Computed values

TM gives TaNbSn2S4Se4 (space group #2) (remark: doubtful: it includes the strain energy of another functional's geometry) a formation energy referenced to the C2/m phases of NbSnS2Se2 and TaSnS2Se2 of -1.347 meV/atom.